CaPd2As2P2 (No. 71) was studied in revTPSS (remark: doubtful: it includes the strain energy of another functional's geometry), where its energy of mixing from CaPd2P4 and CaPd2As4 in the I4/mmm structure equals 30.11 meV/atom.
CaPd2AsP3 (Imm2) was studied in revTPSS (remark: doubtful: it includes the strain energy of another functional's geometry), where its energy of mixing from CaPd2P4 and CaPd2As4 in the I4/mmm structure equals 17.16 meV/atom.